Simulation summary

Within r2SCAN+rVV10, γ-InSe (R3m) with 6.25 % of the In atoms substituted by Ge, i.e. 1.1×10²¹ Ge per cm³ (bulk layered crystal, periodic array of neutral dopants, site beside 3 Se and 1 In (in its layer's upper half, along z), at the undoped r2SCAN+rVV10 lattice, site symmetry 3m) (remark: not checked against measurements; another form is close in energy, and other methods may prefer it) is found to have a mean radius R_1 of the first coordination shell of Ge of 2.615 Å, a shortest nearest-neighbour bond length at the germanium atom of 2.546 Å, a maximum nearest-neighbor (NN) distance d_max of Ge of 2.824 Å, a Ge offset from the regular lattice position of 0.16 Å, an average first-shell distance around the replaced atom in the undoped lattice of 2.680 Å and an average linear lattice strain if the cell were allowed to relax of -0.119 %.